Computed values

CaMg6O8Zn (#123) by r2SCAN => principal component of the electric field gradient at the calcium site 3.62 ×10²¹ V/m², EFG asymmetry parameter η at the Ca site 0.00, absolute value of eQV_zz/h at the calcium nucleus 3.57 MHz, Ca NQR frequency ν_NQR (highest line) 0.764 MHz, principal component of the electric field gradient at the zinc site -5.68 ×10²¹ V/m², EFG asymmetry parameter η at the Zn site 0.00
Cr3NNb3 (#227) by r2SCAN => principal component of the electric field gradient at the niobium site 3.10 ×10²¹ V/m², EFG asymmetry parameter η at the Nb site 0.83, absolute value of eQV_zz/h at the niobium nucleus 24.0 MHz, Nb NQR frequency ν_NQR (highest line) 3.77 MHz, principal component of the electric field gradient at the nitrogen site -0.29 ×10²¹ V/m², EFG asymmetry parameter η at the N site 0.00
Rb2CuHgBr6 (P21/c) by r²SCAN+U+rVV10 => principal component of the electric field gradient at the rubidium site 1.79 ×10²¹ V/m², EFG asymmetry parameter η at the Rb site 0.94, absolute value of eQV_zz/h at the rubidium nucleus 5.77 MHz, Rb NQR frequency ν_NQR (highest line) 3.29 MHz, principal component of the electric field gradient at the copper site -7.98 ×10²¹ V/m², EFG asymmetry parameter η at the Cu site 0.01
B6Lu2Ni21 (#225) by r2SCAN => principal component of the electric field gradient at the lutetium site 0.00 ×10²¹ V/m², principal component of the electric field gradient at the boron site 0.21 ×10²¹ V/m², EFG asymmetry parameter η at the B site 0.00, absolute value of eQV_zz/h at the boron nucleus 0.205 MHz, B NQR frequency ν_NQR (highest line) 0.102 MHz
Y2TiRuSi2 (P-4m2) by r2SCAN => principal component of the electric field gradient at the yttrium site -2.27 ×10²¹ V/m², EFG asymmetry parameter η at the Y site 0.56, principal component of the electric field gradient at the titanium site 1.43 ×10²¹ V/m², EFG asymmetry parameter η at the Ti site 0.00, absolute value of eQV_zz/h at the titanium nucleus 8.53 MHz, Ti NQR frequency ν_NQR (highest line) 1.83 MHz
O7P2Sb (#4) by r2SCAN => principal component of the electric field gradient at the antimony site 3.15 ×10²¹ V/m², EFG asymmetry parameter η at the Sb site 0.77, absolute value of eQV_zz/h at the antimony nucleus 41.4 MHz, Sb NQR frequency ν_NQR (highest line) 11.4 MHz
KHgSb (P63/mmc) by r²SCAN+rVV10 => principal component of the electric field gradient at the potassium site 0.08 ×10²¹ V/m², EFG asymmetry parameter η at the K site 0.00, absolute value of eQV_zz/h at the potassium nucleus 0.113 MHz, K NQR frequency ν_NQR (highest line) 0.057 MHz, principal component of the electric field gradient at the antimony site -34.6 ×10²¹ V/m², EFG asymmetry parameter η at the Sb site 0.00
GeMgNSr2 (#123) by r2SCAN => principal component of the electric field gradient at the nitrogen site 2.16 ×10²¹ V/m², EFG asymmetry parameter η at the N site 0.00, absolute value of eQV_zz/h at the nitrogen nucleus 1.07 MHz, N NQR frequency ν_NQR (highest line) 0.800 MHz
C2HfSc3Se2 (#156) by r2SCAN => principal component of the electric field gradient at the hafnium site 4.66 ×10²¹ V/m², EFG asymmetry parameter η at the Hf site 0.00, absolute value of eQV_zz/h at the hafnium nucleus 380 MHz, Hf NQR frequency ν_NQR (highest line) 81.4 MHz
C13H10BrNO2 (#2) by r²SCAN+rVV10 => principal component of the electric field gradient at the nitrogen site -6.76 ×10²¹ V/m², EFG asymmetry parameter η at the N site 0.17, absolute value of eQV_zz/h at the nitrogen nucleus 3.34 MHz, N NQR frequency ν_NQR (highest line) 2.64 MHz, principal component of the electric field gradient at the bromine site 73.4 ×10²¹ V/m², EFG asymmetry parameter η at the Br site 0.09
Cs2O3Po (#150) by r²SCAN+rVV10 => principal component of the electric field gradient at the polonium site -62.9 ×10²¹ V/m², EFG asymmetry parameter η at the Po site 0.00, principal component of the electric field gradient at the oxygen site 11.4 ×10²¹ V/m², EFG asymmetry parameter η at the O site 0.10, absolute value of eQV_zz/h at the oxygen nucleus 7.03 MHz, O NQR frequency ν_NQR (highest line) 2.11 MHz
Ga3HfRu4 (#47) by r2SCAN => principal component of the electric field gradient at the hafnium site 3.21 ×10²¹ V/m², EFG asymmetry parameter η at the Hf site 0.33, absolute value of eQV_zz/h at the hafnium nucleus 262 MHz, Hf NQR frequency ν_NQR (highest line) 55.5 MHz